Simulation summary

* non-crystalline HfO2 carrying 6.7 OH per nm² of surface, Cl atom (bonded to Ta; accepting an H bond from O; one of 3 alike) of intact adsorbed TaCl5, coverage 0.84 per nm²: HSE06 ΔSCF on r2SCAN+rVV10 geometries (remark: not checked against measurements; one small patch, and a learned potential made the glass; a bond of the surface opens) EB(Cl 2p3/2) − EB(Cl 2p3/2 of gaseous TaCl5, site bonded to Ta at 2.32 Å) -2.54 eV
* pristine NiSi(010) in the Pnma setting with b as the smallest lattice parameter, Cl atom (bonded to Si of the surface; one of 2 alike) of reacted Cl2 (split into 2 × Cl (on Si)), coverage 0.89 per nm²: RPBE ΔSCF on r2SCAN+rVV10 geometries (remark: not checked against measurements; the thin slab distorts; the surface is metastable, as it has a lower form; other products may be lower) Cl 2p3/2 core-level shift (CLS) in binding energy from Cl bonded to Cl in the free Cl2 molecule, after addition of the adsorbate-free work function -4.67 eV
* (101) surface of α-cristobalite SiO2 with a single-silanol density of 4.9 nm⁻², Cl atom (in BClH2N; bonded to B) of the adsorbed product of the step O-BCl2* + NH3 → O-BCl(NH2)* + HCl (earlier: BCl3 binds at O-H and loses Cl as HCl), coverage 0.61 per nm²: PBEsol ΔSCF on r2SCAN+rVV10 geometries (remark: not checked against measurements; the product may have lower forms) ΔEB(Cl 2p3/2) relative to B-bonded Cl in BCl3 gas -1.08 eV
* bare Ru(0001) surface, Cl atom (bonded to 3 Ru of the surface; one of 3 alike) of reacted PCl3 (split into P (on Ru) and 3 × Cl (on Ru)), coverage 0.99 per nm²: PBEsol ΔSCF on r2SCAN+rVV10 geometries (remark: not checked against measurements; other products may be lower) ΔBE(Cl 2p3/2) vs. Cl bonded to P in PCl3(g) (adsorbate-free surface work function Φ added) -2.28 eV
* bare RuAl(110), Cl atom (in ClGe; bonded to Ge) of reacted GeCl4 (split into ClGe (on Ru) and 3 × Cl (on Al and Ru)), coverage 1.00 per nm²: r2SCAN ΔSCF on r2SCAN+rVV10 geometries (remark: not checked against measurements; other products may be lower; a charge-transfer final state, so the main line may lie higher) ΔBE(Cl 2p3/2) vs. Cl bonded to Ge in GeCl4(g) (adsorbate-free surface work function Φ added) -3.36 eV, final-state relaxation contribution to the Cl 2p3/2 chemical shift from chlorine bonded to germanium in the free GeCl4 molecule, vacuum-referenced by adding the adsorbate-free surface's work function -2.61 eV
* bare Cu(100) surface, Cl atom (in ClMoO2; bonded to Mo) of reacted MoO2Cl2 (split into ClMoO2 (on Cu) and Cl (on Cu)), coverage 0.99 per nm²: PBEsol ΔSCF on r2SCAN+rVV10 geometries (remark: not checked against measurements; other products may be lower) ΔBE(Cl 2p3/2) vs. Cl bonded to Mo in MoO2Cl2(g) (adsorbate-free surface work function Φ added) -3.24 eV
* Si(100)-(2×1) with one OH and one H coadsorbed on each dimer in a non-alternating arrangement along the row, Cl atom (bonded to Hf; one of 4 alike) of intact adsorbed HfCl4, coverage 0.85 per nm²: PBEsol ΔSCF on r2SCAN+rVV10 geometries (remark: not checked against measurements) ΔEB(Cl 2p3/2) relative to Hf-bonded Cl in HfCl4 gas -3.16 eV
* pristine TiN (100) facet, Cl atom (bonded to Ti of the surface) of reacted SiMe3Cl (split into C3H9Si (on N and Ti) and Cl (on Ti)), coverage 0.86 per nm²: r2SCAN ΔSCF on r2SCAN+rVV10 geometries (remark: not checked against measurements; other products may be lower) core-level Cl 2p3/2 binding-energy shift (relative to Cl bonded to Si in gaseous SiMe3Cl, after adding the adsorbate-free surface's work function) -4.38 eV, initial-state part of the Cl 2p3/2 shift (relative to Cl bonded to Si in gaseous SiMe3Cl, after adding the adsorbate-free surface's work function) -1.96 eV, final-state (screening) part of the Cl 2p3/2 shift (relative to Cl bonded to Si in gaseous SiMe3Cl, after adding the adsorbate-free surface's work function) -2.42 eV
* bare Rh(111) surface, Cl atom (bonded to 3 Rh of the surface) of reacted WCl6 (split into Cl5W (on Rh) and Cl (on Rh)), coverage 1.01 per nm²: PBEsol ΔSCF on r2SCAN+rVV10 geometries (remark: not checked against measurements; other products may be lower) ΔBE(Cl 2p3/2) vs. Cl bonded to W in WCl6(g) (adsorbate-free surface work function Φ added) -1.71 eV
* amorphous Al2O3 with 7.2 OH per nm², Cl atom (in Cl2Si; bonded to Si; one of 2 alike) of reacted SiCl2 (turned into Cl2HOSi (with OH from the slab, on Al)), coverage 0.90 per nm²: HSE06 ΔSCF on r2SCAN+rVV10 geometries (remark: not checked against measurements; one small patch, and a learned potential made the glass; the surface is metastable, as it has a lower form; other products may be lower) ΔEB(Cl 2p3/2) relative to Si-bonded Cl in SiCl2 gas -1.87 eV
* p(2×2)-O/Ir(111) (0.25 ML, fcc hollow), Cl atom (in Cl2Si; bonded to Si, and to Ir of the surface) of reacted Si2Cl6 (split into Cl2Si (on Ir and O), Cl3OSi (with O from the slab, on Ir) and Cl (on Ir)), coverage 0.98 per nm²: r2SCAN ΔSCF on r2SCAN+rVV10 geometries (remark: not checked against measurements; other products may be lower) ΔBE(Cl 2p3/2) vs. Cl bonded to Si in Si2Cl6(g) (adsorbate-free surface work function Φ added) -1.93 eV, Cl 2p3/2 XPS shift due to initial-state effects, relative to Si-bound Cl in Si2Cl6 vapor, after adding the work function of the surface without adsorbate 0.74 eV, final-state relaxation contribution to the Cl 2p3/2 chemical shift from chlorine bonded to silicon in the free Si2Cl6 molecule, vacuum-referenced by adding the adsorbate-free surface's work function -2.67 eV
* bare W(110) surface, Cl atom (bonded to 3 W of the surface) of reacted ClF3 (split into Cl (on W) and 3 × F (on W)), coverage 0.88 per nm²: r2SCAN ΔSCF on r2SCAN+rVV10 geometries (remark: not checked against measurements; other products may be lower) Cl 2p3/2 CLS relative to Cl coordinated to 3 F in an isolated ClF3 molecule, with the pre-adsorption surface work function added -8.24 eV, initial-state Cl 2p3/2 binding energy shift (vs. Cl bound to 3 F in gaseous ClF3, work function of the adsorbate-free surface added) -4.28 eV, screening contribution ΔE_scr to the Cl 2p3/2 XPS shift from Cl with 3 F nearest neighbours in ClF3 vapour, after adding the surface's pre-adsorption work function -3.96 eV
* bare Co(0001) surface, Cl atom (bonded to 3 Co of the surface) of reacted MoO2Cl2 (split into ClMoO2 (on Co) and Cl (on Co)), coverage 1.19 per nm²: PBEsol ΔSCF on r2SCAN+rVV10 geometries (remark: not checked against measurements; other products may be lower) ΔBE(Cl 2p3/2) vs. Cl bonded to Mo in MoO2Cl2(g) (adsorbate-free surface work function Φ added) -2.81 eV
* pristine p(2×2)-reconstructed Ge(100) with buckled dimers, Cl atom (in ClH2Si; bonded to Si) of reacted SiH2Cl2 (split into ClH2Si (on Ge) and Cl (on Ge)), coverage 0.78 per nm²: PBEsol ΔSCF on r2SCAN+rVV10 geometries (remark: not checked against measurements; other products may be lower) ΔEB(Cl 2p3/2) relative to Si-bonded Cl in SiH2Cl2 gas -2.16 eV
* pristine am-InGaZnO4 surface, Cl atom (in ClMoO2; bonded to Mo) of reacted MoO2Cl2 (split into ClMoO2 (on Ga and O) and Cl (on Zn)), coverage 0.86 per nm²: HSE06 ΔSCF on r2SCAN+rVV10 geometries (remark: not checked against measurements; one small patch, and a learned potential made the glass; other products may be lower) ΔEB(Cl 2p3/2) relative to Mo-bonded Cl in MoO2Cl2 gas -0.42 eV
* hydroxylated monoclinic ZrO2 (-111) facet with 4.5 μ-OH groups per nm², Cl atom (bonded to Zr of the surface) of reacted Cl2 (split into Cl (on Zr) and ClHO (with OH from the slab, on Zr)), coverage 0.75 per nm²: PBEsol ΔSCF on r2SCAN+rVV10 geometries (remark: not checked against measurements; other products may be lower) chemical shift ΔEb of the chlorine 2p3/2 binding energy relative to chlorine bonded to chlorine in Cl2 vapour -5.22 eV
* adsorbate-free CoSi2(111) cut to expose an intact Si-Co-Si sandwich layer, Cl atom (bonded to Hf, and to Si of the surface; one of 2 alike) of intact adsorbed HfCl4, coverage 0.91 per nm²: RPBE ΔSCF on r2SCAN+rVV10 geometries (remark: not checked against measurements; at best metastable, as a reacted form is lower) ΔBE(Cl 2p3/2) vs. Cl bonded to Hf in HfCl4(g) (adsorbate-free surface work function Φ added) -2.16 eV
* hydroxylated hexagonal La2O3(0001), with 10.0 OH per nm², Cl atom (in Cl3Hf; bonded to Hf) of the adsorbed product of the step O-H* + HfCl4 → O-HfCl3* + HCl, coverage 0.83 per nm²: HSE06 ΔSCF on r2SCAN+rVV10 geometries (remark: not checked against measurements; one of several forms of this termination; the surface is metastable, as it has a lower form; the product may have lower forms; a little less sure, as it converged slowly) ΔEB(Cl 2p3/2) relative to Hf-bonded Cl in HfCl4 gas -4.16 eV
* bare TiO2 anatase (101) surface, Cl atom (bonded to Ti of the surface) of reacted MoOCl4 (split into Cl3MoO (on O and Ti) and Cl (on Ti)), coverage 0.86 per nm²: HSE06 ΔSCF on r2SCAN+rVV10 geometries (remark: not checked against measurements; other products may be lower) ΔEB(Cl 2p3/2) relative to Mo-bonded Cl in MoOCl4 gas -2.62 eV
* pristine AlN (10-10) facet, Cl atom (bonded to Hf, and to Al of the surface; one of 4 alike) of intact adsorbed HfCl4, coverage 1.08 per nm²: r2SCAN ΔSCF on r2SCAN+rVV10 geometries (remark: not checked against measurements) ΔEB(Cl 2p3/2) relative to Hf-bonded Cl in HfCl4 gas -1.64 eV, Cl 2p3/2 initial-state shift vs. Hf-bound Cl in HfCl4(g) -0.37 eV, final-state effect on the Cl 2p3/2 core-electron binding energy shift from Cl bonded to Hf in gaseous HfCl4 -1.27 eV
* pristine rutile SnO2(110), Cl atom (in Cl3Hf; bonded to Hf, and to Sn of the surface; one of 2 alike) of the adsorbed product of the step HfCl4 → HfCl3* + Cl*, coverage 0.78 per nm²: r2SCAN ΔSCF on r2SCAN+rVV10 geometries (remark: not checked against measurements; the product may have lower forms) ΔEB(Cl 2p3/2) relative to Hf-bonded Cl in HfCl4 gas -0.66 eV, Cl 2p3/2 initial-state shift vs. Hf-bound Cl in HfCl4(g) 0.72 eV, final-state effect on the Cl 2p3/2 core-electron binding energy shift from Cl bonded to Hf in gaseous HfCl4 -1.38 eV